CHOH on Ir(111) with 7.8 preadsorbed Cl atoms per nm², cell cross-section 1.03 nm^2; rev-vdW-DF2 (remark: the layer rearranges into a higher form than its reference, and a lower one may exist; the search may have missed a lower arrangement of the layer); shortest bond from adsorbate C to surface Ir 1.95 Å; C-H bond length within the adsorbate 1.10 Å; C-O bond length within the adsorbate 1.28 Å; O-H bond length within the adsorbate 1.02 Å